HISS predicts that an O vacancy holding two H in amorphous In-Ga oxide (In:Ga = 1:2) (mean over sites, Fermi level at the conduction band minimum, against ½O2 and ½H2) (remark: a learned potential made the glass; not checked against measurements) has a ΔE_f (charge +2) of 4.07 eV and a ΔE_f (charge 0) of 4.01 eV.
r²SCAN gives fluorine on the oxygen site in anatase (titanium dioxide) (charge state +1) (remark: such values missed their lab check) an average change in oxygen 1s binding energy from its perfect-crystal value for 2 atoms 3.8 Å from the defect center (initial-state approximation) of 0.32 eV and an initial-state O 1s core-level shift ΔE_B with respect to the perfect crystal for the atom at 4.1 Å from the defect centre of 0.30 eV.